We ran ωB97X-D3(BJ) on the gas-phase protonolysis TS for Ta(CH3O)5 + N2H4 → Ta(NH2NH)(CH3O)4 + CH3OH (reaction path with spin multiplicity 1) and found that its magnitude of the imaginary frequency is 646 cm-1 and its total Hirshfeld charge on the first reactant's atoms is 0.03 e. We ran PBEsol at r²SCAN's lattice on C on O's site next to Ga on Hf's site in HfZrO4 [Pc] (polar orthorhombic phase, Hf and Zr in alternate (001) planes, charge +1, at a 4-fold site of O, C1 symmetry, local vibrational mode: the highest of 2) (remark: its lab check passed, but had no case like this) and found that its harmonic wavenumber is 940 cm-1. We ran r²SCAN+rVV10 on the reaction O-H* + ZnEt2 → O-ZnEt* + C2H6 (first ligand exchange) on Ge(100)-(2×1), OH + H on every dimer, non-alternating (all OH on the same side of the dimer row) (cell cross-section 1.28 nm² parallel to the surface) and found that its zero-point correction to the activation barrier (from the adsorbed state) is -0.10 eV, its zero-point correction to the transition-state energy (relative to the separated reactants) is -0.09 eV, its zero-point correction to the adsorption energy before reaction is 0.01 eV and its zero-point correction to the reaction energy (from the separated reactants to the separated products) is 0.02 eV. When the reaction Al(CH3CH(CH2)CH3)2(Cp)* → Al(CH3CH(CH2)CH3)(Cp)* + CH3CH(CH2)CH3* on Al/Ru-terminated RuAl(110) is calculated with optB88-vdW//rev-vdW-DF2 (remark: the same calculation in rev-vdW-DF2 missed its lab check; the barrier may be too low, as DFT didn't follow the whole path), the energy of the transition state relative to the gas-phase reactant is -2.63 eV. When the (110) surface of rock salt (Fm-3m) GaN (bare, most stable termination found) is calculated with r²SCAN+rVV10 (remark: not checked against measurements), the surface energy is 2.36 J/m². We ran TASK on Zn on Hf's site near the interface of amorphous HfO2 on amorphous InGa3Zn2O8 (5.6 Å into the amorphous HfO2 from interface 2, at a site bonded to 7 O) (remark: one site in one model; a metastable level in HSE06; the glass itself may hold the carrier; includes a wider rearrangement of the stack; not converged with the cell's size; the same calculation in HSE06 missed its lab check) and found that its transition level above valence band of amorphous InGa3Zn2O8 (-1/-2) is 0.26 eV. We ran DFT (r2SCAN) on an In atom (with a share of the trapped electrons; neighbours O at 2.17, 2.19, 2.20 and 2.25 Å; nearest metal In at 2.94 Å; 1.91 Å from the defect) at an O vacancy holding one H (charge -1; as H on metal; the missing O was bonded to 2 In and 1 Ga; nearest metals In at 1.9 Å, In at 1.9 Å, Ga at 1.9 Å, In at 3.3 Å and Ga at 3.5 Å) in amorphous indium gallium oxide with an atomic In:Ga ratio of 1:2 (remark: a learned potential made the glass; metals trap two of the electrons, and in HSE06 such forms are almost never as stable as charge +1) and found that its gain of s electrons in the atom's sphere (relative to the same atom without the defect) is 0.10. We ran HSE06 on r²SCAN geometries on an H atom (neighbours Ga at 1.66 Å (which has 4 O), In at 2.28 Å (5 O); nearest O at 2.55 and 2.75 Å) at an O vacancy holding one H (charge +1; as H on metal; the missing O was bonded to 2 In and 1 Ga; nearest metals Ga at 1.7 Å, In at 2.2 Å, In at 2.3 Å, In at 3.6 Å and In at 3.7 Å) in amorphous indium gallium oxide with an atomic In:Ga ratio of 1:1 (remark: such values missed their lab check, which had only other elements; a learned potential made the glass) and found that its quadrupole coupling C_Q of ²H is 0.055 MHz and its field-gradient asymmetry η is 0.16. When Li and Si co-doped wurtzite GaN (12.5% and 25% of cation sites, respectively) (fully relaxed, one Ga30Si12Li6N48 SQS, uniform switching through the layered hexagonal (P6_3/mmc) structure) is calculated with r²SCAN+rVV10, the mean travel of the anions relative to the cations is 1.250 Å and the effective charge of an anion over its travel is -2.98 e. When a single Pb adatom on W(100) is calculated with transition-state theory on PBEsol with r²SCAN+rVV10's prefactor (remark: the same calculation in r2SCAN+rVV10 missed its lab check on barriers), the rate per path of hopping in the second easiest direction (25 °C) is 2.4e-08 s⁻¹, the rate per path of hopping in the second easiest direction (100 °C) is 0.00026 s⁻¹, the rate per path of hopping in the second easiest direction (250 °C) is 10 s⁻¹ and the rate per path of hopping in the second easiest direction (400 °C) is 3700 s⁻¹. When Ca on Hf's site next to interstitial Li in monoclinic HfO2 [P21/c] (charge 0, spin 1/2, about C1 symmetry, nucleus: Hf with 7 O at 2.05 to 2.24 Å, 2.12 Å from the atom with the most spin) is calculated with hybrid DFT (HSE06) (remark: this charge is never the stable one; the isotropic part lacks core polarization), the principal ¹⁷⁷Hf hyperfine value (smallest in size) is -14.4 MHz, the principal ¹⁷⁷Hf hyperfine value (middle in size) is -14.9 MHz and the principal ¹⁷⁷Hf hyperfine value (largest in size) is -16.4 MHz. We ran hybrid DFT (HSE06) on substitutional tantalum on the silicon site in Si2CN4 (silicon carbodiimide nitride) [Aea2, no. 41] (remark: spin-orbit coupling matters here, and is left out; less sure for a partly filled d or f shell; the host's gap may be too narrow; this method missed its lab check) and found that its transition level above valence band (+1/0) is 3.22 eV and its transition level below conduction band (+1/0) is 2.56 eV.